crystal; symmetry; system; theory; remark; slope of the defect formation energy versus biaxial strain in the (001) plane (tensile positive) for charge state 0 [meV/%]; dE_f/dε (uniaxial stress ∥ [100], tensile ε > 0, q = 0) [meV/%]
monoclinic HfO2; P21/c; F on O's site next to Zr on Hf's site, in its lowest form at each charge; DD-r2SCAN; "the supercell may bias an open shell's anisotropy; not checked against measurements"; -34; -39